## carbon dioxide [Pbcn, orthorhombic]
HSE06+D3 results
total energy with respect to the P42/mnm structure: 4.31 meV/atom